First-principles data

Mg₅C in R3̄m, no. 166
functional: rVV10
density of states within about 0.2 eV of the Fermi level: 0.487 states/eV per atom

W2NiAl3 in R-3m, -1.5% uniaxial strain along [0001]
functional: LDA
density of states within about 0.2 eV of the Fermi level: 0.403 states/eV per atom

Pt₃Ag₂Cu in P3̄m1, no. 164
functional: r2SCAN+SOC
density of states within about 0.2 eV of the Fermi level: 0.409 states/eV per atom

La₂Ge₂Se in R3̄m, no. 166
functional: r2SCAN
density of states within about 0.2 eV of the Fermi level: 0.349 states/eV per atom